Crystal	Symmetry	System	Functional	Result
TiPt₂Zn	I4/mmm, #139	-	r2SCAN	bulk elastic modulus 214 GPa
FeRhAl2	I4/mmm	(101) surface	r2SCAN	surface energy σ 2.14 J/m2